Task: estimate the PBEsol result for the (11-20) surface of ordered Hf0.5Zr0.5As0.5P0.5 (space group P-3m1, #164) (3.7 Å film).
Answer: vacuum work function 4.6 eV

Task: estimate the PBEsol result for the (110) surface of Pd4RuTi3 (space group P4/mmm, #123) (9.0 Å film).
Answer: vacuum work function 4.6 eV

Task: estimate the HSE06 result for a (110) film of BaCd (about 9 Å thick).
Answer: vacuum work function 2.5 eV

Q: What does r2SCAN+D3(BJ)+SOC give for the (100) surface of GaRhLa (space group P4/nmm, #129) (8.6 Å film)?
A: The vacuum work function is 3.2 eV.